DFT results

Formula	Space group	System	Theory	γ_surf [J/m²]
zircon thorium orthogermanate	-	(110) facet, 12.8 Å thin film	r²SCAN	1.2
NiAs-type magnesium telluride	-	(101̄0) facet, 14.5 Å thin film	DFT-LDA	0.6
indium gallium aluminum phosphide In₂Ga₂AlP₅	R3m	(112̄0) facet, 4.0 Å thin film	GGA-PBEsol	0.6
magnesium metasilicate (MgSiO₃)	C2/m	(100) facet, 10.4 Å thin film	GGA-PBE	0.9